First-principles data

| Formula | Space group | System | Theory | Volume per atom [A^3/atom] |
|---|---|---|---|---|
| Bi2 O1 Sr4 | I4/mmm, #139 | non-spin-polarized | r²SCAN | 31.6 |
| B1 Ir1 W1 | Pnma, #62 | - | r²SCAN | 11.9 |
| CePd4Al8 | I4/mmm | - | r²SCAN | 16.3 |
| Na3FeO2 | C2/m | - | r²SCAN | 17.9 |
| NiAs-type scandium monotelluride | - | - | r²SCAN | 25.7 |
| NaNi2S3 | P-3m1 | - | r²SCAN+rVV10 | 17.8 |
| Co2 Fe2 O11 Sr5 | Cm, #8 | - | r²SCAN+U | 13.3 |
| Cu2Mg2Se2S | R3m | - | HSEsol | 18.9 |
| Cs1 K1 Pd1 | Pnma, #62 | - | PBE | 41.4 |
| Cl1 N1 Zn2 | P-4m2, #115 | - | r²SCAN | 16.1 |
| F6 K2 Mn1 V1 | Fm-3m, #225 | - | r²SCAN | 14.3 |
| Br1 F2 K1 Na2 | P4/mmm, #123 | - | r²SCAN | 20.3 |